First-principles data

- rhombohedral barium titanate, molybdenum atom occupying a barium lattice site (Mo_Ba): DD-RSH-CAM (remark: this charge state isn't settled) r_min(Mo–O), charge state q = +1 1.96 angstrom, displacement of Mo from the lattice site in charge state +1 0.94 angstrom, r_min(Mo–O), charge state q = -2 1.96 angstrom, displacement of Mo from the lattice site in charge state -2 1.11 angstrom